First-principles data

## PdPtZn2Sb2 (No. 115)
r²SCAN results
modulus of rigidity: 30 GPa
Young's modulus E: 82 GPa